First-principles data

With vdW-DF2, we obtain for ZrTiPt₂Si₄ (Amm2) ((1,1) superlattice) (remark: doubtful: it includes the strain energy of another functional's geometry) an E_form of -0.4 eV per atom. Calculations on Ga2Al2N3P (R3m) with SevenNet-l3i5 (machine-learned potential) yield an average volume per atom of 13 Å³ per atom. With LDA, we obtain for TaCo₃ (I4/mmm) a density of states within about 0.4 eV of the Fermi energy of 1.295 states/eV per atom. With SevenNet-0 (machine-learned potential), we obtain for YLu (P3̄m1) ((2,2) superlattice) (remark: doubtful: it relaxed to a cell whose proportions differ from the given one's by over 8%) a modulus of rigidity (Hill average) of 9.22 GPa, a Young's modulus (Voigt–Reuss–Hill average) of 25.89 GPa, a Hill-averaged Poisson ratio of 0.403, a v_L (polycrystal) of 2.845 km s⁻¹, a v_t (polycrystal) of 1.146 km s⁻¹ and a Debye temperature derived from elastic moduli of 122.8 K. Calculations on VWO₄ (P2₁/m) ((4,4) superlattice) with PBEsol yield an E_form of -2.1 eV per atom. With PBEsol+DMFT, we obtain for VZnAl₂ (I4̄m2) a largest screened d-shell local moment in the paramagnetic phase of 0.487 Bohr magnetons, a max. instantaneous d moment of 1.980 Bohr magnetons and a mass enhancement m*/m of 1.437. With r2SCAN, we obtain for an atomically thin sheet of GeP (bilayer, 180° twist, P on top of Ge) a conduction band minimum below the vacuum level of 4.6 eV. Calculations on Ti₆HfAl (P6̄m2) ((1,1) superlattice) with AM05 yield a density of states within about 0.4 eV of the Fermi energy of 1.149 states/eV per atom. Calculations on Zr₃Sn (P6₃/mmc) with PBEsol yield an E_form of -0.4 eV per atom. With r2SCAN, we obtain for Rb₂Al₂BiAsH₂ (Pc) ((2,2) superlattice) (remark: doubtful) a harmonic average of the effective mass of holes over crystal directions of 0.267 m_0. With r2SCAN, we obtain for CrFeNi8 (P4/m) (1 + 1 superlattice) an E_form of 0.0 eV per atom. Calculations on Ca2Sn4Se3S3 (P2/m) (1 + 1 superlattice) with PBEsol (remark: doubtful: the gap is so narrow that the bands may be inverted) yield a harmonic average of the effective mass of holes over crystal directions of 0.150 m_0.